Compound  Space group  Case  Theory  Remark  Result
single Cu atom on freestanding monolayer 1H-MoS2 with a top-and-bottom S pair both substituted by O  -  adsorbed state, 81-atom supercell of the sheet  HSE06+rVV10 on r2SCAN+rVV10 geometries  -  HOMO level, with the atom-side vacuum level as zero -4.62 eV; E_LUMO − E_vac (atom side) -4.12 eV
wurtzite Al0.75Sc0.25N in which Mg replaces 2.08% of the cations and O replaces 2.08% of the anions  -  unstressed, disorder represented by a single Al35Sc12MgN47O quasirandom cell  r2SCAN+rVV10  -  average Bader charge of Al 2.50 e; average Bader charge of Sc 1.89 e; average Bader charge of Mg 1.70 e; average Bader charge of N -2.34 e; average Bader charge of O -1.59 e
gas-phase reaction NbI3 → NbI2 + I  -  -  ωB97M(2)//PBE0-D3(BJ)  not checked against measurements  enthalpy of bond dissociation at 298 K 284.8 kJ/mol
substitutional Ag on the W site in amorphous W2N  -  averaged over the different sites  PBEsol on r2SCAN geometries  not checked against measurements; a learned potential made the glass  substitutional energy with respect to bulk silver and bulk tungsten 1.31 eV
H at an interstitial site near the interface between (1-100)-oriented 4H-SiC and its SiO2 overlayer  -  2.3 Å into the amorphous SiO2 from interface 1, bonded to 1 O at charge +1, bonded to 1 O at charge -1, Fermi level at the VBM of 4H-SiC, against H2 molecules  HISS  one site in one model; its depth differs with its charge; not checked against measurements  formation energy for a defect charge of +1 -1.30 eV
rutile SnO2  P42/mnm  Cu_Sn, ground-state structure at each charge state q  HSE06  the supercell may bias an open shell's anisotropy; not checked against measurements  formation enthalpy change ΔHf of the defect (q = +1, EF = E_VBM) at -1.5% hydrostatic volumetric strain -44 meV; formation enthalpy change ΔHf of the defect (q = +1, EF = E_VBM) at +1.5% hydrostatic volumetric strain 33 meV; ΔE_form (-2% biaxial strain, (001) plane, q = +1, EF at VBM) -35 meV; ΔE_form (+2% biaxial strain, (001) plane, q = +1, EF at VBM) -32 meV; strain-induced shift in formation energy for charge state q = +1 with EF at the valence band maximum, uniaxial stress along [100], ε = -1% -6 meV; strain-induced shift in formation energy for charge state q = +1 with EF at the valence band maximum, uniaxial stress along [100], ε = +1% -4 meV
Ir  Fm-3m  Ag on Ir's site at the 1/2⟨110⟩ 60° dislocation, Burgers vector 1/2⟨110⟩, line along ⟨110⟩, glide plane (111), one defect per 8.1 Å of line  PBEsol  the same calculation in r2SCAN missed its lab check in other metals  segregation energy to the dislocation, sign chosen so that positive means attraction 0.81 eV
3C-SiC  F-43m  interstitial Ge, in the lowest form on its migration path  DD-r2SCAN  a rival form or path lies close; not checked against measurements  relaxation volume in charge state 0 24.0 Å^3
amorphous InGaZnO4 (a-InGaZnO4)  -  O atom (bonded to 3 In and 1 Ga at 2.01 to 2.44 Å), quenched sample no. 5, free of defects  r2SCAN with semicore states  such values missed their lab check; a learned potential made the glass  ¹⁷O quadrupolar coupling constant C_Q 1.84 MHz
amorphous indium zinc oxide with an atomic In:Zn ratio of 1:3  -  Zn atom (neighbours O at 1.90, 1.97 and 1.99 Å; H at 1.70 Å; nearest metal Zn at 2.85 Å; 1.7 Å from the defect) at interstitial H (charge 0; as H on metal; nearest metals Zn at 1.6 Å, Zn at 1.7 Å, Zn at 2.8 Å, In at 2.9 Å and Zn at 3.4 Å)  r2SCAN  a learned potential made the glass; the structure isn't a minimum in HSE06; this form is never the stable one in HSE06  s-channel spin population in the atom's projector augmented-wave sphere -0.004 electrons; α minus β p-electron population in the atom's PAW sphere 0.011 electrons; d component of the site-projected spin magnetisation (PAW sphere) 0.032 electrons
gas-phase dissociative ionization e⁻ + HfCl(OEt) → Hf(OEt)⁺ + Cl + 2 e⁻  -  -  B2GP-PLYP-D3(BJ)//ωB97X-D3(BJ)  not checked against measurements; the spin-orbit correction may lower a closed shell slightly too much  thermodynamic threshold (T = 0 K) 11.22 eV
clean Rh(111) surface  -  Cl atom (bonded to 3 Rh of the surface) of reacted SiMeCl3 (split into CH3Cl2Si (on Rh) and Cl (on Rh)), 1.01 nm⁻² coverage  r2SCAN ΔSCF on r2SCAN+rVV10 geometries  its lab check passed, but had no case like this; other products may be lower  EB(Cl 2p3/2) (EF = 0, calibrated to one experimental line) 198.64 eV
single Zr adatom on L12-Al3Zr(100) with mixed Al/Zr termination  -  most stable termination, unreconstructed  RPBE + transition-state theory with an assumed prefactor  the same calculation in r2SCAN missed its lab check on pure metals' adatoms; no saddle was resolved above the path's highest minimum; the saddle point is unconfirmed; uses lower magnetic states in which it wasn't relaxed  log10 D of the defect itself, not weighted by its concentration, in cm²/s at 300 °C -8.3; log10 of the surface diffusion coefficient for mass transport times layer thickness, δD_s in cm³/s, at 100 °C for the stoichiometric crystal -53.0; log10 of the surface diffusion coefficient for mass transport times layer thickness, δD_s in cm³/s, at 300 °C for the stoichiometric crystal -37.7; log10 of the surface diffusion coefficient for mass transport times layer thickness, δD_s in cm³/s, at 400 °C for the stoichiometric crystal -33.5
short-circuited SrIrO3/KNbO3/SrIrO3 (001) capacitor with a tetragonal P4mm film and SrO-terminated electrodes  -  monodomain ferroelectric of 17 cation planes with NbO2 terminations, cubic-perovskite-type SrIrO3 epitaxially strained to it, atomically sharp interfaces  PBEsol on r2SCAN+rVV10 geometries  not checked against measurements; sensitive to the k-mesh; carriers spilled into the film in r2SCAN+rVV10, so barriers and fields reflect a pinned band edge, not the interface  internal electric field along the film normal (positive along the polarization) -1.4 MV/cm
a-In–Ga–Zn–O with cation ratio In:Ga:Zn = 1:2:1  -  Zn atom (bonded to 5 O; 3.24 Å from the defect) at interstitial H (charge -1; as H on metal; nearest metals Zn at 1.8 Å, In at 1.9 Å, Zn at 2.8 Å, Ga at 3.0 Å and Zn at 3.2 Å)  HSE06 on r2SCAN geometries  such values missed their lab check; a learned potential made the glass; usually not the lowest form at this charge; includes a lasting rearrangement of the glass  ⁶⁷Zn C_Q 19.0 MHz
adsorption layer of NH2 on the (10-11) facet of epsilon-phase TaN with nitrogen termination  -  supercell area of 1.12 nm²  rev-vdW-DF2  not checked against measurements; lies above a mixture of thinner and denser layers in rev-vdW-DF2  mean formation energy per adsorbate at 5.4 per nm², against NH3(g) and H2(g) -1.59 eV
the gas-phase dissociative electron attachment e⁻ + aniline → Ph⁻ + NH2  -  -  r2SCAN-D4//ωB97X-D3(BJ)  not checked against measurements  thermodynamic threshold (T = 0 K) 3.31 eV
m-HfO2  -  F_O-V_O, charge 0, spin 1/2, on the O site with 4 Hf at a mean 2.20 Å and the O site with 3 Hf at a mean 2.08 Å, about C1 symmetry, nucleus: Hf with 6 O at 2.03 to 2.28 Å, 3.28 Å from the atom with the most spin  HSE06  -  net spin within the atom's Voronoi cell 0.069 electrons; net p-electron spin within the atom's projector augmented-wave sphere 0.001 electrons; Nd↑ − Nd↓ in the atom's PAW sphere 0.048 electrons
one Ag atom on free-standing monolayer 1H-WS2 with one W vacancy  -  where it lands, in a periodic sheet of 80 atoms  HSE06+rVV10 on r2SCAN+rVV10 geometries  -  HOMO level, with the atom-side vacuum level as zero -5.63 eV; E_LUMO − E_vac (atom side) -4.84 eV
dissociation of adsorbed CH3C(CH)CH2 into CH3C(C)CH2* and H* on Al-terminated RuAl(100)  -  -  harmonic transition-state theory on RPBE//rev-vdW-DF2  -  log10 of the forward rate constant in s⁻¹ at 200 °C 0.6; log10 of the forward rate constant in s⁻¹ at 300 °C 2.7; log10 of the forward rate constant in s⁻¹ at 400 °C 4.2; log10 of the site-normalized backward rate constant in s⁻¹ at unit coverages, 300 °C 6.0
N on O's site in amorphous In-Ga oxide (In:Ga = 1:2)  -  at an O site originally bonded to Ga at 1.93 Å, Ga at 1.95 Å, Ga at 1.97 Å, In at 2.15 Å  HISS  a learned potential made the glass; not checked against measurements, and a related check on crystals missed; a single hole may be bound too weakly; one site in one model; may include the glass's own relaxation; includes a lasting rearrangement of the glass  U_eff 0.43 eV
wurtzite CoO(0001) with 5.7 bridging OH per nm² (a model of cobalt's native oxide), carrying the product of MoCl5 → MoCl4* + Cl*  -  H2 adsorbed, 1.40 nm² supercell, gas pressure 10 Pa  transition-state theory on optB88-vdW//r2SCAN+rVV10  not checked against measurements; the precursor's own reaction is doubtful; this method nearly closes the oxide's gap  log₁₀ of the equilibrium fractional surface coverage of the undissociated molecule at 250 °C, reactions excluded -10.3
gaseous SiH2(NHtBu)2  -  name: bis(tert-butylamino)silane (BTBAS)  ωB97X-D3(BJ)  -  energy of zero-point vibrations 8.087 eV
5L-WSe2 in the AbA-BcB-AbA-BcB-AbA configuration  -  anion positions in capital letters, lowest atomic plane first  HSE06-D3(BJ) on r2SCAN+rVV10 geometries  not checked against measurements  potential step (top vacuum minus bottom vacuum) 0.0 mV; 2D polarization Pz (+z upward, normal to the layers) 0.000 pC/m
isolated neutral Nb–Te diatomic system  -  lowest state found, a positive value means Te is the positive end of the dipole  scalar-relativistic r2SCAN  -  dipole at 0.35 Å internuclear separation -2.26 D; dipole at 0.4 Å internuclear separation -1.42 D; dipole at 0.45 Å internuclear separation -2.47 D; dipole at 0.5 Å internuclear separation -3.90 D; dipole at 0.6 Å internuclear separation 0.42 D; dipole at 0.7 Å internuclear separation 0.30 D
thermal atomic layer deposition of NiSi2 from NiCl2, followed by Si2Cl6 and then H2, on the Si-terminated NiSi2(111) surface  -  doses: 10 Pa for 2 s then 100 Pa for 10 s then 100 Pa for 10 s, with 5 s purges  a mean-field microkinetic model on optB88-vdW//rev-vdW-DF2 (worse than guessing on published processes)  this model missed its lab check; growth from the precursor alone may be false; some by-products' volatility is assumed; saturation is unsure, as dense layers rebuild the surface; no growth of NiSi2; that may be false, as this functional puts deposition too far uphill; not yet steady  net growth per cycle (GPC) of Ni at 200 °C 0.032 atoms/nm²; net growth per cycle (GPC) of Si at 200 °C 0.00 atoms/nm²
dissociation of adsorbed CH3CH(CH3)CH3 into adsorbed CH3CH(CH2)CH3 and H on the Al/Sc-terminated Al3Sc(111) surface  -  -  rev-vdW-DF2  this method missed its lab check  forward barrier Ea,fwd, referenced to the adsorbed reactant 1.30 eV; transition-state energy relative to the gas-phase reactant 0.86 eV
substitutional Ru on the Ti site in amorphous TiB2  -  averaged over the different sites  r2SCAN  a learned potential made the glass  Bader charge on the Ru atom -0.14 e; VB(Ru) 15.3 Å^3; local moment on the Ru atom 0.0 μ_B; dNN of Ru 2.18 angstrom
antipolar orthorhombic (Pbca) ZrO2 with Fe on 18.8% of the cation sites and compensating vacancies on 4.69% of the O sites  -  stress-free, one quasi-random Zr26Fe6O61 cell  r2SCAN  not checked against measurements  shortest edge length of the pseudo-cubic unit cell 5.029 angstrom; middle pseudocubic lattice parameter 5.081 angstrom; pseudocubic long-axis length 5.225 angstrom
F on O's site in a stack of monoclinic ZrO2(010) between TiN(001) electrodes with 5.5 more O per nm²  -  7.3 Å from the electrode's outer plane at interface 1, in the monoclinic ZrO2, at a site bonded to 3 Zr, 9.2×10¹³ per cm²  HSE06  one site in one model  charge state of the defect when the electrode sets the Fermi level 1 e; number of electrons transferred from the defect to the electrode (Bader) 0.38; shortest bond length of the F atom, to Zr 2.17 angstrom; Bader effective charge of the F atom (negative = electrons gained) -0.82 e
monoclinic ZrO2  P21/c  Cr on Zr's site, net spin 3 μB at charge -1 and 4 μB at charge -2  r2SCAN  one vibration describes it poorly; the host also self-traps holes; such values missed their lab check  PL FWHM (0 K, hole capture, initial charge -2) 0.45 eV
amorphous MoO3 with 4.1 OH/nm² (model of the native oxide on Mo)  -  reaction MoF6 → MoF5* + F* (with one of the surface's OH pulled off it and onto the Mo, so that the unit has no bond to the surface), surface cell area 1.46 nm²  r2SCAN+rVV10  not checked against measurements; a product has no bond to the surface, and might desorb; one patch of a glass that a learned potential made  ΔE, separated reactants → adsorbed products -0.68 eV